Computed values

Compound, Symmetry, System, Theory, Result
ScVW, Imma, -, revPBE, DOS within ~0.2 eV of E_F 1.660 states/eV per atom; spin polarisation near the Fermi level -14.04 %; largest local magnetic moment (spin contribution) 0.494 μ_B
Si2CGe, Cm, -0.5% biaxial strain in the (001) plane, DFT (r2SCAN), DOS within ~0.2 eV of E_F 0.346 states/eV per atom
orthorhombic molybdenum monoboride, -, -, DFT (LDA), DOS within ~0.2 eV of E_F 0.440 states/eV per atom; avg. Fermi velocity v_F 5.862 10⁵ m/s
ScAuGa, P6_3mc, +0.8% biaxial strain in the (0001) plane, DFT-PBEsol, DOS within ~0.2 eV of E_F 0.693 states/eV per atom